Compound	Space group	Method	Result	measured
Ge4Te3S	Pm-3m	PET-MAD-S 1.6 (machine-learned potential)	polycrystalline shear modulus in the Voigt-Reuss-Hill approximation 38.85 GPa; aggregate Young's modulus Y (VRH) 94.32 GPa; max. Γ phonon freq. (computed cell) 111.3 cm-1; Voigt-Reuss-Hill Poisson ratio ν_VRH 0.214; vL (polycrystal) 4.280 km s⁻¹; speed of sound (shear waves, polycrystal) 2.583 km s⁻¹	-
N2 Sc1 Y1	P4/mmm	PET-MAD-S 1.6 (machine-learned potential)	polycrystalline shear modulus in the Voigt-Reuss-Hill approximation 135.8 GPa; aggregate Young's modulus Y (VRH) 318.2 GPa; second-order elastic constant C11 338.7 GPa; second-order elastic constant C12 74.99 GPa; second-order elastic constant C13 70.04 GPa; second-order elastic constant C33 346.9 GPa	-
cubic SrSnO3	Pm-3m	r2SCAN+D3(BJ)	polycrystalline shear modulus in the Voigt-Reuss-Hill approximation 105.3 GPa; aggregate Young's modulus Y (VRH) 262.9 GPa; second-order elastic constant C11 335.6 GPa; second-order elastic constant C12 93.38 GPa; second-order elastic constant C44 95.92 GPa; Voigt-Reuss-Hill Poisson ratio ν_VRH 0.248	-
Mo1 N2 Ta1	P-3m1	PET-MAD-S 1.6 (machine-learned potential)	polycrystalline shear modulus in the Voigt-Reuss-Hill approximation 183.7 GPa; aggregate Young's modulus Y (VRH) 454.7 GPa; second-order elastic constant C11 458.6 GPa; second-order elastic constant C12 171.2 GPa; second-order elastic constant C13 197.6 GPa; second-order elastic constant C33 568.6 GPa	-
Ag1 Co1 Sb2 Y2	R3m	MACE-MPA-0 (machine-learned potential)	polycrystalline shear modulus in the Voigt-Reuss-Hill approximation 35.62 GPa; aggregate Young's modulus Y (VRH) 92.60 GPa; second-order elastic constant C11 123.6 GPa; second-order elastic constant C12 60.80 GPa; second-order elastic constant C13 50.02 GPa; second-order elastic constant C33 125.4 GPa	-
ordered Al0.25In0.75Sb0.25As0.75	R3m	PBEsol	polycrystalline shear modulus in the Voigt-Reuss-Hill approximation 24.55 GPa; aggregate Young's modulus Y (VRH) 63.86 GPa; max. Γ phonon freq. (computed cell) 314.3 cm-1; excess enthalpy over a mechanical mixture of P-43m AlIn3As4 and P-43m AlIn3Sb4 18.95 meV/atom; Voigt-Reuss-Hill Poisson ratio ν_VRH 0.300; calculated Vickers hardness (empirical relation) 3.708 GPa	-
ordered MgZnSn0.5Si0.5O4	Imm2	MACE-MPA-0 (machine-learned potential)	polycrystalline shear modulus in the Voigt-Reuss-Hill approximation 57.59 GPa; aggregate Young's modulus Y (VRH) 153.7 GPa; max. Γ phonon freq. (computed cell) 727.8 cm-1; excess enthalpy over a mechanical mixture of Imma MgZnSiO4 and Imma MgZnSnO4 19.78 meV/atom; Voigt-Reuss-Hill Poisson ratio ν_VRH 0.335; vL (polycrystal) 6.879 km s⁻¹	-
BaSrHf2O6	Cmmm	PBE	polycrystalline shear modulus in the Voigt-Reuss-Hill approximation 94.83 GPa; aggregate Young's modulus Y (VRH) 234.9 GPa; max. Γ phonon freq. (computed cell) 762.9 cm-1; Voigt-Reuss-Hill Poisson ratio ν_VRH 0.238; vL (polycrystal) 5.967 km s⁻¹; speed of sound (shear waves, polycrystal) 3.497 km s⁻¹	-
Nb1 O8 Sc1 Ta1 Y1	P2	SevenNet-0 (machine-learned potential)	polycrystalline shear modulus in the Voigt-Reuss-Hill approximation 48.33 GPa; aggregate Young's modulus Y (VRH) 129.8 GPa; max. Γ phonon freq. (computed cell) 779.3 cm-1; Voigt-Reuss-Hill Poisson ratio ν_VRH 0.343; vL (polycrystal) 5.870 km s⁻¹; speed of sound (shear waves, polycrystal) 2.872 km s⁻¹	-
Ba3PbS2O10	Cm	SevenNet-l3i5 (machine-learned potential)	polycrystalline shear modulus in the Voigt-Reuss-Hill approximation 8.45 GPa; aggregate Young's modulus Y (VRH) 23.30 GPa; max. Γ phonon freq. (computed cell) 1099 cm-1; excess enthalpy over a mechanical mixture of C2/m Pb2SO5 and C2/m Ba2SO5 -58.91 meV/atom; Voigt-Reuss-Hill Poisson ratio ν_VRH 0.378; vL (polycrystal) 2.994 km s⁻¹	-
ordered Si0.5Ge1.5N2O	P1	PBEsol	polycrystalline shear modulus in the Voigt-Reuss-Hill approximation 67.01 GPa; aggregate Young's modulus Y (VRH) 160.3 GPa; max. Γ phonon freq. (computed cell) 974.1 cm-1; excess enthalpy over a mechanical mixture of Cmc21 Si2N2O and Cmc21 Ge2N2O 1.609 meV/atom; Voigt-Reuss-Hill Poisson ratio ν_VRH 0.196; vL (polycrystal) 6.531 km s⁻¹	-
ordered Sn0.5Si2Ge1.5C	Imm2	PET-OMAD-S (machine-learned potential)	polycrystalline shear modulus in the Voigt-Reuss-Hill approximation 53.02 GPa; aggregate Young's modulus Y (VRH) 135.8 GPa; max. Γ phonon freq. (computed cell) 694.8 cm-1; excess enthalpy over a mechanical mixture of Imm2 SnSi4Ge5 and Imm2 SnSi4C5 239.4 meV/atom	-
ordered BaSc2Hf0.5Zr0.5O6	Pm	MACE-MPA-0 (machine-learned potential)	polycrystalline shear modulus in the Voigt-Reuss-Hill approximation 64.23 GPa; aggregate Young's modulus Y (VRH) 168.3 GPa; max. Γ phonon freq. (computed cell) 659.7 cm-1; excess enthalpy over a mechanical mixture of Pmc21 BaSc2HfO6 and Pmc21 BaSc2ZrO6 0.276 meV/atom; Voigt-Reuss-Hill Poisson ratio ν_VRH 0.310; vL (polycrystal) 6.334 km s⁻¹	-
Pb2ZrTiO6	P4/mmm	MACE-MPA-0 (machine-learned potential)	polycrystalline shear modulus in the Voigt-Reuss-Hill approximation 78.98 GPa; aggregate Young's modulus Y (VRH) 204.6 GPa; second-order elastic constant C11 272.3 GPa; second-order elastic constant C12 122.6 GPa; second-order elastic constant C13 105.8 GPa; second-order elastic constant C33 283.2 GPa	PbZr0.5Ti0.5O3 (alloy): shear modulus 30 GPa (ceramic, sample possibly porous)
Cd1 O7 P2 Zn1	C2	MACE-MPA-0+D3(BJ) (machine-learned potential)	polycrystalline shear modulus in the Voigt-Reuss-Hill approximation 44.38 GPa; aggregate Young's modulus Y (VRH) 118.4 GPa; max. Γ phonon freq. (computed cell) 1066 cm-1; Voigt-Reuss-Hill Poisson ratio ν_VRH 0.334; vL (polycrystal) 6.253 km s⁻¹; speed of sound (shear waves, polycrystal) 3.124 km s⁻¹	-
ordered Hf0.5Zr0.5Si0.5Ge0.5O4	I-4m2	SevenNet-l3i5 (machine-learned potential)	polycrystalline shear modulus in the Voigt-Reuss-Hill approximation 88.23 GPa; aggregate Young's modulus Y (VRH) 231.6 GPa; second-order elastic constant C11 365.0 GPa; second-order elastic constant C12 74.90 GPa; second-order elastic constant C13 140.9 GPa; second-order elastic constant C33 431.7 GPa	-
ordered Na0.5Li0.5H	P4/mmm	PBEsol	polycrystalline shear modulus in the Voigt-Reuss-Hill approximation 27.71 GPa; aggregate Young's modulus Y (VRH) 63.53 GPa; excess enthalpy over a mechanical mixture of Fm-3m LiH and Fm-3m NaH 60.97 meV/atom	-
Cd2STe	Pmn21	PET-OMAD-S (machine-learned potential)	polycrystalline shear modulus in the Voigt-Reuss-Hill approximation 15.54 GPa; aggregate Young's modulus Y (VRH) 42.07 GPa; Voigt-Reuss-Hill Poisson ratio ν_VRH 0.354; vL (polycrystal) 3.538 km s⁻¹; speed of sound (shear waves, polycrystal) 1.681 km s⁻¹; Debye temperature from elastic wave velocities 183.2 K	-
Hf2Ti2CN3	R-3m	PET-MAD-S 1.6 (machine-learned potential)	polycrystalline shear modulus in the Voigt-Reuss-Hill approximation 145.3 GPa; aggregate Young's modulus Y (VRH) 357.5 GPa; second-order elastic constant C11 399.1 GPa; second-order elastic constant C12 105.6 GPa; second-order elastic constant C13 151.1 GPa; second-order elastic constant C33 372.5 GPa	-
Hf2ScN3	Immm	PET-OMAD-S (machine-learned potential)	polycrystalline shear modulus in the Voigt-Reuss-Hill approximation 169.1 GPa; aggregate Young's modulus Y (VRH) 409.0 GPa; max. Γ phonon freq. (computed cell) 557.0 cm-1; excess enthalpy over a mechanical mixture of Fm-3m HfN and Fm-3m ScN -70.04 meV/atom; Voigt-Reuss-Hill Poisson ratio ν_VRH 0.210; vL (polycrystal) 6.492 km s⁻¹	-
Hf1 N3 Ti2	Immm	PET-MAD-S 1.6 (machine-learned potential)	polycrystalline shear modulus in the Voigt-Reuss-Hill approximation 141.3 GPa; aggregate Young's modulus Y (VRH) 353.7 GPa; max. Γ phonon freq. (computed cell) 563.9 cm-1; excess enthalpy over a mechanical mixture of Fm-3m HfN and Fm-3m TiN 9.882 meV/atom; Voigt-Reuss-Hill Poisson ratio ν_VRH 0.252; vL (polycrystal) 7.083 km s⁻¹	-
Ca1 Cd1 Cl4	C2/m	PET-OMat-S+D3(BJ) (machine-learned potential)	polycrystalline shear modulus in the Voigt-Reuss-Hill approximation 9.20 GPa; aggregate Young's modulus Y (VRH) 23.74 GPa	-
O3 Si1 Zn1	R3c	rigid-ion Morse (force field)	polycrystalline shear modulus in the Voigt-Reuss-Hill approximation 74.81 GPa; aggregate Young's modulus Y (VRH) 198.3 GPa; second-order elastic constant C11 406.2 GPa; second-order elastic constant C12 166.6 GPa; second-order elastic constant C13 73.14 GPa; second-order elastic constant C33 308.9 GPa	-
Ge1 Ni1 Pd1 Si1	Pmn21	PET-OMat-S (machine-learned potential)	polycrystalline shear modulus in the Voigt-Reuss-Hill approximation 49.09 GPa; aggregate Young's modulus Y (VRH) 131.4 GPa	-
Mo2 N3 Ta1	Pmm2	MACE-MPA-0 (machine-learned potential)	polycrystalline shear modulus in the Voigt-Reuss-Hill approximation 168.8 GPa; aggregate Young's modulus Y (VRH) 445.1 GPa; Voigt-Reuss-Hill Poisson ratio ν_VRH 0.318	-
ordered MoAs0.5P0.5	Pmn21	SevenNet-0 (machine-learned potential)	polycrystalline shear modulus in the Voigt-Reuss-Hill approximation 46.35 GPa; aggregate Young's modulus Y (VRH) 127.7 GPa; Voigt-Reuss-Hill Poisson ratio ν_VRH 0.378; vL (polycrystal) 5.505 km s⁻¹; speed of sound (shear waves, polycrystal) 2.439 km s⁻¹; Debye temperature from elastic wave velocities 326.1 K	-
cubic perovskite SrNbO3	-	MACE-MPA-0 (machine-learned potential)	polycrystalline shear modulus in the Voigt-Reuss-Hill approximation 75.73 GPa; aggregate Young's modulus Y (VRH) 198.2 GPa; second-order elastic constant C11 337.7 GPa; second-order elastic constant C12 89.84 GPa; second-order elastic constant C44 53.85 GPa; Voigt-Reuss-Hill Poisson ratio ν_VRH 0.308	-
Bi1 Hf1 Li1 O6 Ti1	R3	SevenNet-l3i5 (machine-learned potential)	polycrystalline shear modulus in the Voigt-Reuss-Hill approximation 45.09 GPa; aggregate Young's modulus Y (VRH) 118.1 GPa; second-order elastic constant C11 196.3 GPa; second-order elastic constant C12 91.24 GPa; second-order elastic constant C13 54.81 GPa; second-order elastic constant C33 151.8 GPa	-
Ag1 Mg2	I4/mmm	SevenNet-0 (machine-learned potential)	polycrystalline shear modulus in the Voigt-Reuss-Hill approximation 15.37 GPa; aggregate Young's modulus Y (VRH) 41.99 GPa; second-order elastic constant C11 63.05 GPa; second-order elastic constant C12 46.29 GPa; second-order elastic constant C13 48.10 GPa; second-order elastic constant C33 58.03 GPa	-
L12 PdPt3	-	PET-OMat-S (machine-learned potential)	polycrystalline shear modulus in the Voigt-Reuss-Hill approximation 41.69 GPa; aggregate Young's modulus Y (VRH) 117.8 GPa; max. Γ phonon freq. (computed cell) 195.2 cm-1; ΔE_mix vs. Fm-3m Pd and Fm-3m Pt -35.19 meV/atom; Voigt-Reuss-Hill Poisson ratio ν_VRH 0.413; vL (polycrystal) 3.888 km s⁻¹	-
Al18 Ta4 Ti1 W1	Cmmm	PET-OMat-S (machine-learned potential)	polycrystalline shear modulus in the Voigt-Reuss-Hill approximation 86.14 GPa; aggregate Young's modulus Y (VRH) 211.3 GPa; max. Γ phonon freq. (computed cell) 386.2 cm-1; excess enthalpy over a mechanical mixture of Fmmm TiTa2Al9 and Fmmm WTa2Al9 -0.996 meV/atom	-
Ti2TaVO8	P1	SevenNet-l3i5 (machine-learned potential)	polycrystalline shear modulus in the Voigt-Reuss-Hill approximation 72.30 GPa; aggregate Young's modulus Y (VRH) 191.9 GPa; max. Γ phonon freq. (computed cell) 787.2 cm-1; excess enthalpy over a mechanical mixture of Pc TiVO4 and Pc TiTaO4 -105.0 meV/atom	-